First-principles data

r2SCAN+rVV10 predicts that tetragonal Hf(BH4)2F2 [No. 82] has a heat of formation of -0.87 eV per atom.